{"formula": "monoclinic AlIn4ScN6", "sg": "C2", "case": "neutral nitrogen vacancy defect (next to 3 In and 1 Sc), relative to the pure elements, supercell of 36 atoms", "xc": "HSE06 hybrid DFT", "formation energy E_f [eV]": 2.03}
{"formula": "trigonal Li6NCl3", "sg": "P-3m1", "case": "neutral lithium vacancy defect (next to 3 Li and 3 N), relative to the pure elements, supercell of 40 atoms", "xc": "HSE06 hybrid DFT", "remark": "doubtful: it includes the strain energy of another functional's geometry", "formation energy E_f [eV]": 1.90}
{"formula": "rhombohedral Cu9Zr2Y", "sg": "R-3m", "case": "neutral zirconium-on-copper antisite (site 1 of 3), relative to the pure elements, supercell of 36 atoms", "xc": "PET-OMAD-S (machine-learned potential)", "formation energy E_f [eV]": 0.46}
{"formula": "tetragonal In4CuIr", "sg": "P4/mmm", "case": "neutral iridium vacancy defect, relative to the pure elements, supercell of 24 atoms", "xc": "r2SCAN meta-GGA", "formation energy E_f [eV]": 1.07}